DFT results

| formula | symmetry | case | method | remark | result |
|---|---|---|---|---|---|
| Sn6Nb6Ca | P6/mmm | Sn-site Pb (site 2 of 3), 1 out of 18 | MACE-MPA-0 (machine-learned potential) | - | substitution energy 0.8 eV |
| CoNi2Au3Sn6 | C2/m | (100) surface, 6.3 Å film | HSE03 | - | work function 4.6 eV |
| Al6Ni3CoRu2 | P4mm | neutral Al-on-Ni antisite (next to 8 Al, 5 Ni and 1 Ru), 48-atom simulation cell | BEEF-vdW | - | density of states within about 0.4 eV of the Fermi level 0.438 states/eV per atom |
| WSb2S | C2/m | - | GGA-PBEsol | - | elastic Debye temperature 225.9 K |
| TiW2NbO8 | Cmm2 | - | HSE | - | calculated band gap 0.0 eV |
| Au3Mg2Ca | P4/mmm | - | HSE | - | volume 20 Å³/atom |
| Ag3Au2La3 | P31m | Au-site Cu, 1 out of 6 | r2SCAN+SOC | doubtful: it includes the strain energy of another functional's geometry | substitution energy 1.4 eV |
| Pt4Cu5 | I4/mmm | (100) surface, 3.9 Å film | PET-OMat-S (machine-learned potential) | - | surface energy 1.9 J/m2 |
| Al2MnV(110) slab | F-43m | 4.1 Å thick film | r2SCAN+rVV10 | doubtful | work function 4.3 eV |
| Al2Cr2V3 | R-3m | - | GGA-PBEsol | - | bulk modulus 165 GPa |
| ZnMgS2(010) slab | Pnma | 7.3 Å thick film | r²SCAN | doubtful: the cells may differ in a second way, such as a distortion that only some of them made, so their differences needn't come from the stated change | electron affinity 3.0 eV |
| Ga3NPSb | C2 | Sb-site Se, 1 out of 5 | GGA-PBEsol | doubtful: it relaxed to a cell whose proportions differ from the given one's by over 8% | density of states within about 0.4 eV of the Fermi level 0.158 states/eV per atom |
| Au2Zr | I4/mmm | - | GGA-PBEsol | - | density of states within about 0.4 eV of the Fermi level 0.498 states/eV per atom |
| Y3Sb2S(11-20) slab | P-3m1 | 12.5 Å thick film | r²SCAN | - | work function 3.5 eV |
| Hf5Se4 | I4/m | - | HSE12 | - | density of states within about 0.2 eV of the Fermi level 0.281 states/eV per atom |
| pyrite-type GeN2(110) slab | - | 9.9 Å thick film | HSE | - | calculated band gap 0.0 eV |
| Cd5MgS2Te4 | P3m1 | Te-site Sb (site 3 of 4), 1 out of 12 | GGA-PBEsol | - | substitution energy 1.5 eV |
| SnPbS2 | - | thin film exposing the (10-10) face, approx. thickness: 8 Å, orientation: {211} (parent cubic basis), substitution: Hg for outermost Pb | N12-SX | - | calculated smallest direct gap 0.782 eV |
| Ga6AlN7 | Cm | neutral Ga-on-N antisite (site 2 of 7), 28-atom cell, from the pure elements | HSE | doubtful: it includes the strain energy of another functional's geometry | defect formation energy 7.3 eV |
| TiCr2Ag2Se6(10-10) slab | P-31m | 10.8 Å thick film | GGA-PBEsol | - | work function 5.0 eV |
| Rb2CaThSe4 | P2/m | Gd substituting for Th, 1 in 4 | GGA-PBEsol | doubtful | net spin moment of the cell 6.618 μB; largest spin moment on one atom 6.895 μB |
| In6AuCuLa2 | Amm2 | - | HSE | - | calculated band gap 0.0 eV |
| Mo2WNbTe8 | P-6m2 | Te-site S (site 1 of 4), 1 out of 32 | LDA | doubtful: the cells may differ in a second way, such as a distortion that only some of them made, so their differences needn't come from the stated change | density of states within about 0.4 eV of the Fermi level 0.325 states/eV per atom |
| Mo3NbS7Se | Pm | neutral Se-on-Mo antisite (next to 6 S), 24-atom simulation cell | HSE06+D3(BJ) | - | density of states within about 0.4 eV of the Fermi level 0.104 states/eV per atom |